First-principles data

compound & space group & case & theory & remark & result & measured \\
\hline
BiY$_3$Ba$_8$Sb$_4$O$_{24}$ & Pm-3m & - & DFT-HSE06 & - & theoretical band gap with spin-orbit coupling 3.98 eV & - \\
intermetallic Sc$_4$FeGa$_{12}$ & Im-3m & - & DFT-r2SCAN & - & formation energy -0.48 eV per atom & - \\
calcium gallium nitride (Ca$_3$Ga$_3$N$_5$) & P-1 & - & PBEsol-1/2 & - & excess of the least direct gap over the band gap in PBEsol-1/2 0.00 eV & - \\
Cd$_2$SeS & I-42d & - & HSE06+D3 & - & theoretical least direct gap 1.85 eV; theoretical band gap with spin-orbit coupling 1.77 eV; density 5.35 g/cm³; energy above competing phases 3 meV/atom & - \\
intermetallic IrPt$_3$Al$_2$ & Pmma & - & DFT-r2SCAN & - & volume 14.4 Å³ per atom & - \\
calcium ruthenium oxide (CaRuO$_4$) & Pbcn & (111)-oriented surface & DFT-r2SCAN & on (111), next to Ca and O & barrier to splitting adsorbed H2 in r2SCAN 0.97 eV; barrier to splitting gaseous H2 in r2SCAN 0.85 eV; transition-state energy for splitting H2 in r2SCAN 0.85 eV & - \\
chalcopyrite InAuSe$_2$ & - & - & r²SCAN+rVV10 & - & density 7.17 g/cm³; energy above competing phases 107 meV/atom; cohesive energy 3.30 eV/atom; states at Fermi level 0.01 per eV per atom & - \\
Sc$_2$MgS$_4$ thiospinel & - & anion: S & DFT-r2SCAN & - & energy of hydrolysis to H2S -0.64 eV per H₂O & - \\
Cu3Se2 & P-421m & - & DFT-r2SCAN & - & density 6.69 g/cm³; energy above competing phases -30 meV/atom; cohesive energy 3.54 eV/atom; states at Fermi level 0.78 per eV per atom & density = 6.604 g/cm³ (umangite, X-ray density) \\
calcium iron rhenium oxide (Ca$_3$Fe$_2$Re$_2$O$_{12}$) & P1 & - & DFT-r2SCAN & - & density 5.95 g/cm³; energy above competing phases 26 meV/atom; cohesive energy 5.69 eV/atom; states at Fermi level 0.19 per eV per atom & - \\
scandium niobium phosphide (ScNbP) & Pnma & (001)-oriented surface & DFT-r2SCAN & - & work function 3.53 eV & - \\
NiBaTeO$_6$ & P312 & - & DFT-HSE06 & - & theoretical least direct gap 3.17 eV & - \\
Hg$_3$SeS$_2$ & Cc & - & DFT-HSE06 & - & theoretical band gap 0.15 eV & - \\
potassium copper titanium telluride (KCuTiTe$_3$) & Cmcm & - & DFT-HSE06 & - & theoretical band gap 0.00 eV & - \\
Ga$_{15}$RhGe$_4$Sb$_8$Te$_4$ (10-1) surface & Cm & - & DFT-r2SCAN & - & surface energy 0.55 J/m² & - \\
GaSnO2 & R-3m & - & DFT-r2SCAN & - & surface energy of the lowest termination of the easiest face 0.43 J/m²; work function of the lowest termination of the easiest face 3.71 eV & - \\
SnZnAsP & Cc & - & DFT-r2SCAN & - & magnetic moment 0.00 μB per atom & - \\
intermetallic VCuAl$_2$ (103) surface & P4/mmm & - & r²SCAN+rVV10 & - & surface energy 1.77 J/m² & - \\
intermetallic Cr$_2$MnFeAl$_2$ & P4mm & - & DFT-r2SCAN & - & largest atomic moment 3.62 μB; magnetisation 0.00 T; size of the spin polarisation at Fermi level 0.00 % & - \\
Tb3Se4 & I-43d & (321) surface & r²SCAN+rVV10 & - & surface energy 0.80 J/m² & - \\
Ta3Ga2N & P4132 & temperature: 1600 & PET-MAD, by classical dynamics & - & mean linear thermal expansion from 300 K to 1600 K in dynamics under a universal potential 9.0 10⁻⁶/K & - \\
cobalt nickel silicide (CoNi$_7$Si$_8$) & Pm & - & DFT-r2SCAN & - & shear modulus 91 GPa; Young's modulus 236 GPa & - \\
tapiolite-(Mn) (Ta$_2$MnO$_6$) & - & - & r²SCAN+U+rVV10 & - & bulk modulus 201 GPa & - \\
C$_2$N$_2$ & Pa-3 & - & r²SCAN+rVV10 & - & volume 16.7 Å³ per atom & - \\